Computed values

Formula; Symmetry; Functional; Result
orthorhombic RhZrY; Pnma; r2SCAN meta-GGA; "average Bader volume of Y 17.0 Å3; average Bader volume of Zr 17.4 Å3; average Bader volume of Rh 32.7 Å3"
Hf2N; P-3m1; r2SCAN meta-GGA; "modulus of rigidity 112 GPa; Young's modulus (Y) 280 GPa; negative ratio of transverse to axial strain 0.25; density ρ 13.2 g/cc; bulk modulus B 189 GPa; universal anisotropy factor A_U 0.85"
orthorhombic GaMg₆Si₂; Immm; r2SCAN meta-GGA; "unscreened Drude plasma energy 4.42 eV; minimum unscreened plasma energy over polarizations 3.72 eV; energy of the lowest-lying plasmon 13.33 eV; localized surface plasmon resonance quality factor −ε_1/ε_2 at 633 nm 0.47; total solar absorptance of an opaque surface 30 %; luminous transmittance of a 10 nm thick film 16 %"
monoclinic BaPt₂GeBi; P2₁/m; r2SCAN meta-GGA; "unscreened Drude plasma energy 3.61 eV; minimum unscreened plasma energy over polarizations 2.53 eV; energy of the lowest-lying plasmon 12.15 eV; total solar absorptance of an opaque surface 45 %; luminous transmittance of a 10 nm thick film 28 %; width of the hyperbolic frequency range 0.00 eV"